Simulation summary

Crystal & Space group & Functional & Result \\
\hline
C14H14N4O3S & P2_1, No. 4 & r²SCAN+rVV10 & effective mass of electrons 2.90 mₑ \\
Fe6 P4 Sc1 & P-6m2, No. 187 & r²SCAN & bulk modulus K 132 GPa \\
Ag1 Cl6 Cs2 Ir1 & Fm-3m, No. 225 & r²SCAN+rVV10 & effective mass of electrons 0.41 mₑ \\
Ir2 Ta1 W1 & Pmmm, No. 47 & r²SCAN & ħω_p (intraband, unscreened) 7.36 eV; unscreened plasma energy (minimum over polarisation directions) 7.19 eV; lowest plasmon excitation energy 14.30 eV; solar absorptance αs (opaque) 39 %; VLT (10 nm film) 16 %; spectral width of the indefinite-permittivity range 0.00 eV \\
Al1 Ru2 Ti1 & P4/mmm, No. 123 & r²SCAN & occupation n_4d per Ru atom 7.5; occupied Ru 4d band center relative to the Fermi level -2.29 eV; occupation n_3d per Ti atom 2.7; occupied Ti 3d band center relative to the Fermi level -2.40 eV; occupation n_3p per Al atom 2.2; occupied Al 3p band center relative to the Fermi level -3.21 eV \\
Rb2UNbO6 & Fm-3m & r²SCAN+U & enthalpy of formation -2.96 eV/atom \\
Ba3 Sr7 & Amm2, No. 38 & r²SCAN & Ba 5d contribution to N(EF) in states per eV per Ba atom 0.47; Sr 4d contribution to N(EF) in states per eV per Sr atom 0.42 \\
Cu1 Mg2 Sc1 & Cmcm, No. 63 & r²SCAN & stiffness matrix element C44 40.5 GPa; stiffness matrix element C55 64.1 GPa; stiffness matrix element C66 36.0 GPa \\
Ba1 Co1 Nd2 O5 & Immm, No. 71 & r²SCAN+U & electron DOS effective mass 0.91 mₑ; effective density of states for electrons at T = 300 K 2.2e+19 cm⁻³; spacing of the two lowest conduction bands in the spin channel of the CBM 0.61 eV; hole effective mass 5.3 mₑ; mdh* 7.7 mₑ; effective DOS Nv (T = 300 K) 5.4e+20 cm⁻³ \\
Cs(C2HO4)(C2H2O4)·2H2O & P-1, No. 2 & r²SCAN+rVV10 & calculated band gap Eg 3.54 eV \\
C3H6KO7P & P212121 & r²SCAN+rVV10 & mean Bader atomic volume of potassium 20.1 Å^3; mean Bader atomic volume of hydrogen 3.6 Å^3; mean Bader atomic volume of carbon 6.2 Å^3; mean Bader atomic volume of phosphorus 2.9 Å^3; mean Bader atomic volume of oxygen 17.1 Å^3 \\
Au1 Bi2 Pd8 & C2/m, No. 12 & r²SCAN & interband ε2 averaged over 800–2500 nm 51 \\